Computed values

formula & system & functional & remark & result \\
\hline
hydrogen-terminated germanium (111) with one Ge-H bond per top-layer atom & etch step (*Ge)SiI3 + HF(g) → *GeH + SiI3F(g) (HF breaking the last Si-Ge back bond), computational cell spanning 1.25 nm² in the surface plane & rev-vdW-DF2//r²SCAN+rVV10 & r2SCAN+rVV10 missed its lab check on barriers; a lower path may exist & activation energy Ea with respect to the adsorbed reactant state 1.80 eV; relative TS energy (separated reactants = 0) 1.59 eV; reverse barrier height measured from the adsorbed product state 2.36 eV \\
HfF4(100) surface & ligand transfer F* + BCl3 → Cl* + BFCl2, which hands Cl to a top Hf atom (originally bonded to 6 F; already with 1 Cl in place of as many F), simulation cell with a 1.52 nm² cross-section parallel to the surface & HSE06-D3(BJ)//r²SCAN+rVV10 & r2SCAN+rVV10 missed its lab check on barriers; no saddle was found & energy barrier from the adsorbed state 0.48 eV \\
bare (100) facet of ZrN & etch step *Zr + *NH2 + HCl(g) → *Zr-Cl + NH3(g) (HCl turning NH2 into NH3; once the site has reacted with 2 HCl), simulation cell with a 1.36 nm² cross-section parallel to the surface & RPBE//r²SCAN+rVV10 & not checked against measurements; a barrierless path may exist; a higher saddle may lie on the way; the saddle covers only a later part of the step & energy barrier from the adsorbed state 0.37 eV; transition-state energy vs. reactants at infinite separation -0.03 eV \\
4H-SiC(0001), with one H on each top Si atom & reaction Si-H* + AlMe3 → Si-AlMe2* + CH4 (ligand exchange on a hydrogen-ended surface), calculated in a cell of 0.98 square nanometers & HSE06-D3(BJ)//r²SCAN+rVV10 with a ωB97M-V cluster correction & not checked against measurements; on the hexagonally stacked one of this polytype's two terraces & reaction barrier with respect to the adsorbed initial state 1.92 eV; relative energy of the TS (separated reactants = 0) 1.42 eV; Ea,rev (from adsorbed products) 1.88 eV; effective activation barrier E_eff (maximum height of any state above any preceding state, desorption included) 1.92 eV \\
(101) face of α-cristobalite (SiO2) bearing 4.9 single silanols (≡Si–OH) per square nanometre & reaction O-SiHCl2* + H2O → O-SiCl2(OH)* + H2 (co-reactant's ligand exchange; following O-H* + SiHCl3 → O-SiHCl2* + HCl; the grafted Si is bonded to one O of the surface), calculated in a cell of 1.63 square nanometers & HSE06-D3(BJ)//r²SCAN+rVV10 with a ωB97M-V cluster correction & r2SCAN+rVV10 missed its lab check on barriers & reaction barrier with respect to the adsorbed initial state 1.50 eV; relative energy of the TS (separated reactants = 0) 0.81 eV; Ea,rev (from adsorbed products) 2.04 eV \\
bare (110) facet of RuO2 & etch step *Ru + *OH + HF(g) → *Ru-F + H2O(g) (HF turning OH into H2O; once the site has reacted with 1 HF), simulation cell with a 1.18 nm² cross-section parallel to the surface & r²SCAN+rVV10 & not checked against measurements; no saddle was found; r2SCAN+rVV10's magnetism here may be an artefact; the barrier from the intact adsorbed state is unknown & forward activation energy, relative to the initial state (IS) 0.00 eV \\
diamond(100)-(2×1), with one H on each dimer atom & etch step (*C)2(*CH)CH + CF3(g) → (*C)2(*CH)C• + CHF3(g) (CF3• taking H), 1.01 nm² cell & RPBE//r²SCAN+rVV10 & r2SCAN+rVV10 missed its lab check on barriers; semilocal DFT tends to lower or remove radicals' barriers & activation energy Ea with respect to the adsorbed reactant state 0.36 eV; relative TS energy (separated reactants = 0) 0.45 eV; reverse barrier height measured from the adsorbed product state 0.53 eV; ΔE_overall (maximum of later-state minus earlier-state energy, incl. desorption) 0.45 eV \\
hydroxylated monoclinic HfO2(-111), with 2.3 terminal OH and 2.3 bridging OH per nm² & reaction O-H* + NbCl5 → O-NbCl4* + HCl (first ligand exchange), calculated in a cell of 1.31 square nanometers & rev-vdW-DF2//r²SCAN+rVV10 & r2SCAN+rVV10 missed its lab check on barriers; other bonds change too; the saddle covers only part of the step & reaction barrier with respect to the adsorbed initial state 0.82 eV; relative energy of the TS (separated reactants = 0) -1.82 eV; reverse barrier, transition-state energy minus that of an intermediate 0.33 eV \\
clean m-WO3(001) & etch step HF(g) → F (on 1 W) + H (on 1 O) (HF splitting its H-F bond, starting over W and O), simulation cell with a 1.08 nm² cross-section parallel to the surface & ωB97M-V//r²SCAN+rVV10 & not checked against measurements & energy barrier from the adsorbed state 0.17 eV; transition-state energy vs. reactants at infinite separation -0.56 eV; overall barrier (largest rise from any state to a later one) 0.17 eV \\
clean Nb(110) & reaction W(CO)6 → W(CO)5* + CO* (dissociative adsorption), cell cross-section 1.23 nm² parallel to the surface & RPBE//r²SCAN+rVV10 & r2SCAN+rVV10 missed its lab check on barriers; a higher saddle may lie on the way; a lower path may exist; the saddle covers only a later part of the step; the saddle may be that of another motion & energy barrier measured from the adsorbed state 1.17 eV; saddle-point energy relative to the separated reactants -2.79 eV \\
fluorine-terminated silicon (110) with one Si-F bond per top-layer atom & etch step Cl2(g) → Cl (on a further Si and its neighbour Si) + Cl (on the site's own Si), with the surface's Si-Si parted (the first reaction of Cl2 near the Si-Si chain bond of (*Si)(*SiF)2SiF), computational cell spanning 1.25 nm² in the surface plane & HSE06-D3(BJ)//r²SCAN+rVV10 & r2SCAN+rVV10 missed its lab check on barriers; a higher saddle may lie on the way; another bond may react more easily & activation energy Ea with respect to the adsorbed reactant state 1.03 eV; relative TS energy (separated reactants = 0) 0.80 eV; ΔE‡_rev 1.67 eV; overall energy barrier (largest rise from any state to a later one) 1.03 eV \\
bare InN(10-10) & reaction GeH4(g) → GeH3* + H* (dissociative adsorption; GeH3 goes to the N atom and H to the In atom) at two top atoms that face each other across a trough (bare In and bare N), cell cross-section 1.61 nm² parallel to the surface & HSE06-D3(BJ)//r²SCAN+rVV10 & r2SCAN+rVV10 missed its lab check on barriers & energy barrier measured from the adsorbed state 0.15 eV; saddle-point energy relative to the separated reactants -0.39 eV; backward reaction barrier 1.29 eV; overall energy barrier (largest rise from any state to a later one) 0.15 eV \\
clean Ge(001)-2×1 & reaction SiH2Cl2(g) → SiHCl2* + H* (dissociative adsorption; SiHCl2 goes to the Ge atom and H to the Ga atom) at the two atoms of one dimer (bare Ge and bare Ga), 2.56 nm² cell & r²SCAN+rVV10 & this method missed its lab check on barriers; a lower path may exist & energy barrier measured from the adsorbed state 0.75 eV; saddle-point energy relative to the separated reactants 0.18 eV; backward reaction barrier 1.32 eV; overall energy barrier (largest rise from any state to a later one) 0.75 eV \\
otherwise Cl-terminated Ge(001)-(2×1) & reaction I* + H* → HI(g) (recombinative desorption) at the two atoms of one dimer (Ge-I and Sn-H), cell cross-section 2.56 nm² parallel to the surface & rev-vdW-DF2//r²SCAN+rVV10 & r2SCAN+rVV10 missed its lab check on barriers & activation energy 0.85 eV; activation energy of the reverse reaction starting from the adsorbed products 0.20 eV; ΔE‡_overall, largest rise from any state to a subsequent one, desorption step included 1.38 eV \\
amorphous Si3N4 with 4.3 NH2 and 4.3 NH per nm² & etch step (*N)Si(OH)3 + H2O(g) → *NH + Si(OH)4(g) (H2O breaking the last Si-N back bond; once the site has reacted with 2 H2O), at the Si that starts bonded to O at 1.62, O at 1.64, O at 1.64 and N at 1.75 Å, whose 1.75 Å bond breaks, 1.16 nm² cell & rev-vdW-DF2//r²SCAN+rVV10 & r2SCAN+rVV10 missed its lab check on barriers; its edge-sharing tetrahedra may be unusually reactive; one patch of a glass that a learned potential made; one site of one small amorphous model; the surface is metastable, as it has a lower form & activation energy Ea with respect to the adsorbed reactant state 1.61 eV \\
borosilicate glass with an atomic ratio B:Si = 4:15 (modeled as Si30B8O72) & reaction Si-O + NH3 → Si-NH2 + H-O of one molecule with one Si-O bond, for one representative 1.61 Å Si–O bond, attacked Si coordinated by 4 O, leaving O by 2 Si, Si–O–Si angle 153° & r²SCAN+rVV10 & barely checked against measurements; the glass is a bond-switching model; other bonds change too; probably about 0.2 eV too low, to judge by coupled cluster on molecules; includes the molecule's move from another atom, where it may react more easily & activation energy Ea from the lowest-energy pre-reaction state at the bond 2.29 eV \\
amorphous La2Si2O7 & reaction Si-O + H2 → Si-H + H-O of one molecule with one Si-O bond, mean over 3 typical bonds & r²SCAN on r²SCAN+rVV10 geometries & barely checked against measurements; a learned potential made the glass; probably about 0.2 eV too low, to judge by coupled cluster on molecules; the search is unsure in glasses with a metal; at some sites the attacked bond doesn't fully break; includes the molecule's move from another atom, where it may react more easily & activation energy Ea from the lowest-energy pre-reaction state at the bond 2.06 eV \\
bare In0.5Ga0.5As(110) & etch step *AsH2 + *AsH → *As + AsH3(g) (AsH3 forming from AsH2 and a neighbouring AsH; once the site has reacted with 3 HBr), 1.46 nm² cell & RPBE//r²SCAN+rVV10 & not checked against measurements; a higher saddle may lie on the way; the alloy is an ordered stand-in; the initial surface may have a lower form & activation energy 1.59 eV \\
hydroxylated monoclinic ZrO2(-111), with 4.5 bridging OH per nm² & reaction O-H* + Ta(NMe2)5 → O-Ta(NMe2)4* + HNMe2 (first ligand exchange), 1.33 nm² cell & r²SCAN+rVV10 & this method missed its lab check on barriers & reaction barrier with respect to the adsorbed initial state 0.19 eV; relative energy of the TS (separated reactants = 0) -1.33 eV; Ea,rev (from adsorbed products) 1.08 eV \\
F-terminated wurtzite ZnO(10-10) with 11.9 F/nm² & ligand transfer F* + CH3COOH → CH3COO* + HF, which hands CH3COO to a top Zn atom (originally bonded to 4 F and 1 O), simulation cell with a 1.34 nm² cross-section parallel to the surface & RPBE//r²SCAN+rVV10 & r2SCAN+rVV10 missed its lab check on barriers; a lower path may exist; the surface is metastable, as it has a lower form & energy barrier from the adsorbed state 0.46 eV; transition-state energy vs. reactants at infinite separation 0.50 eV; Ea,rev (from the adsorbed products) 0.10 eV; max_(i<j) (Ej − Ei) along the reaction path, including desorption 0.50 eV \\
clean (110) face of GeO2 in the tetragonal rutile structure & etch step PF3(g) → F (on 1 Ge) + PF2 (on 1 O) (PF3 breaking its P-F bond), computational cell spanning 1.07 nm² in the surface plane & HSE06-D3(BJ)//r²SCAN+rVV10 & not checked against measurements; sensitive to the slab's thickness & activation energy Ea with respect to the adsorbed reactant state 0.89 eV; relative TS energy (separated reactants = 0) 0.12 eV; ΔE‡_rev 1.55 eV; overall energy barrier (largest rise from any state to a later one) 0.89 eV \\
clean Al(111) & reaction B2H6 → H* + B2H5* (dissociative adsorption), cell cross-section 1.10 nm² parallel to the surface & RPBE//r²SCAN+rVV10 & r2SCAN+rVV10 missed its lab check on barriers & energy barrier measured from the adsorbed state 1.25 eV; saddle-point energy relative to the separated reactants 1.36 eV; backward reaction barrier 0.29 eV; overall energy barrier (largest rise from any state to a later one) 1.36 eV \\
bare α-Al2O3 surface with (0001) orientation & reaction SiCl3* → SiCl2* + Cl* (further dissociation; following Si2Cl6 → SiCl3* + SiCl3*; the grafted Si is bonded to one O of the surface; SiCl3 = trichlorosilyl), cell cross-section 1.37 nm² parallel to the surface & r²SCAN+rVV10 & not checked against measurements & activation energy relative to the initial point of the path 0.10 eV; backward reaction barrier 0.01 eV \\
otherwise bare AlSb(110) & reaction C2H5* → H* + C2H4(g) (β-hydride elimination; the group's β H atom goes to a surface Sb atom that is bonded to its site) at two bonded surface atoms (Al-C2H5 and bare Sb), cell cross-section 1.61 nm² parallel to the surface & rev-vdW-DF2//r²SCAN+rVV10 & not checked against measurements & activation energy 1.80 eV; activation energy of the reverse reaction starting from the adsorbed products 0.40 eV; ΔE‡_overall, largest rise from any state to a subsequent one, desorption step included 1.93 eV \\
(100) surface of Si0.5Ge0.5 in the 2×1 reconstruction with one Cl at each end of every dimer & etch step (*Ge)SiCl3 + *Ge-Cl → *Ge + *Ge + SiCl4(g) (SiCl4 leaving, with a neighbour's Cl; once the site has reacted with 2 Cl2), at the Si that starts bonded to Cl at 2.07, Cl at 2.07, Cl at 2.08, Cl at 2.68 and Ge at 2.55 Å, whose 2.55 Å bond breaks, 1.22 nm² cell & HSE06-D3(BJ)//r²SCAN+rVV10 & r2SCAN+rVV10 missed its lab check on barriers; includes the strain of a crowded layer; one random arrangement of the alloy & activation energy 0.33 eV; ΔE_overall (maximum of later-state minus earlier-state energy, incl. desorption) 0.39 eV \\
glassy LaAlO3 & reaction Al-O + H2O → Al-OH + H-O of one molecule with one Al-O bond, one representative bond, r = 1.73 Å, attacked atom Al (neighbors O ×4), leaving atom O (neighbors Al ×2, La ×2, angles to the bond 84°/118°/131°) & PBE0-D3(BJ) on r²SCAN+rVV10 geometries & barely checked against measurements; a learned potential made the glass; other bonds change too; probably about 0.2 eV too low, to judge by coupled cluster on molecules; the search is unsure in glasses with a metal; includes the molecule's move from another atom, where it may react more easily; the attacked bond doesn't fully break & activation energy Ea from the lowest-energy pre-reaction state at the bond 1.46 eV \\
amorphous Hf2Si2O5N2 & reaction Si-O + H2 → Si-H + H-O of one molecule with one Si-O bond, at one 1.61 Å bond picked for a low transition state, with the attacked Si bonded to 3 O and 1 N, and the leaving O to 1 Si and 1 Hf at an angle of 97° to the bond & r²SCAN on r²SCAN+rVV10 geometries & barely checked against measurements; a learned potential made the glass; other bonds change too; probably about 0.2 eV too low, to judge by coupled cluster on molecules; the search is unsure in glasses with a metal; includes the molecule's move from another atom, where it may react more easily; the attacked bond doesn't fully break; a higher saddle may lie on the way & activation energy Ea from the lowest-energy pre-reaction state at the bond 0.83 eV \\
unmodified anatase TiO2(001) & etch step Cl2(g) → Cl (on 1 O and 1 Ti) + Cl (on 1 Ti), with the surface's Ti-O parted (Cl2 breaking its Cl-Cl bond), simulation cell with a 1.28 nm² cross-section parallel to the surface & RPBE//r²SCAN+rVV10 & not checked against measurements; a higher saddle may lie on the way; a lower path may exist; the saddle covers only a later part of the step; the surface is metastable, as it has a lower form & forward activation energy, relative to the initial state (IS) 0.10 eV; transition-state energy vs. reactants at infinite separation -0.05 eV \\
otherwise bare InAs(110) & reaction PH2* → PH* + H* (decomposition of an adsorbed fragment; the group's H moves to a surface As atom that is three or more bonds from its site) at two bonded surface atoms (In-PH2 and As-H), cell cross-section 1.57 nm² parallel to the surface & HSE06-D3(BJ)//r²SCAN+rVV10 & r2SCAN+rVV10 missed its lab check on barriers; the surface rearranged as it relaxed & activation energy 1.51 eV; backward reaction barrier 0.30 eV \\
7 at.% F-doped silica glass (SiOF) modeled as Si36F8O68 & reaction Si-O + HBr → Si-Br + H-O of one molecule with one Si-O bond, at the bond site of the lowest-energy saddle point identified & rev-vdW-DF2 on r²SCAN+rVV10 geometries & barely checked against measurements; the glass is a bond-switching model; probably about 0.2 eV too low, to judge by coupled cluster on molecules & activation energy Ea from the lowest-energy pre-reaction state at the bond 1.22 eV \\
amorphous InGaZnO4 & reaction Ga-O + NH3 → Ga-NH2 + H-O of one molecule with one Ga-O bond, at the bond with the lowest transition state found & r²SCAN+rVV10 & barely checked against measurements; a learned potential made the glass; probably about 0.2 eV too low, to judge by coupled cluster on molecules; the search is unsure in glasses with a metal; includes the molecule's move from another atom, where it may react more easily & activation energy Ea from the lowest-energy pre-reaction state at the bond 1.04 eV \\
borophosphosilicate glass with a 3:2:14 molar ratio of boron to phosphorus to silicon (model composition Si28B6P4O75) & reaction B-O + CH3OH → B-OCH3 + H-O of one molecule with one B-O bond, one typical scissile bond of 1.35 Å, first coordination shell of the attacked B: 3 O, of the leaving O: 1 B and 1 Si subtending 149° & rev-vdW-DF2 on r²SCAN+rVV10 geometries & barely checked against measurements; the glass is a bond-switching model; probably about 0.2 eV too low, to judge by coupled cluster on molecules; the attacked bond doesn't fully break & activation energy Ea from the lowest-energy pre-reaction state at the bond 1.21 eV \\